DFT results

At the DFT (r2SCAN) level, Pa3N4Se (No. 123) shows an energy of formation of -2.02 eV/atom.
According to DFT (r2SCAN), the Mössbauer signal from 193Ir nuclei in HfIrPd2 (No. 123) has an isomer shift against Ir metal (Ir) of 0.38 mm/s.
According to r²SCAN shifted to the HSE06 gap, Tl2HgF4 (No. 65) has a refractive index at 589 nm (along a) of 1.80, a refractive index at 589 nm (along b) of 1.82 and a refractive index at 589 nm (along c) of 1.88.
According to r²SCAN+rVV10, Cs5SiAs3 (No. 62) has an electron mass (along b) of 1.1 m_e, an electron mass (along a) of 1.3 m_e and an electron mass (along c) of 5.5 m_e.
At the DFT (r2SCAN) level, La8CoRuIr2 (No. 10) shows a volume of 32.4 Å³/atom.
At the r²SCAN+rVV10 level, La8P3Te4S (No. 166) shows an interband ε2 (0.5 eV) of 35, an interband ε2 (0.75 eV) of 9.1, an interband ε2 (1 eV) of 15, an interband ε2 (1.25 eV) of 6.0, an interband ε2 (1.5 eV) of 2.9 and an interband ε2 (2 eV) of 1.7.
At the DFT (r2SCAN) level, Y8P3NTe4 (No. 166) shows a mean interband ε2 from 800 to 2500 nm of 6.3.
According to DFT (r2SCAN), La4Ag2GaAl (R-3m) has a net moment of 0.07 μB/atom.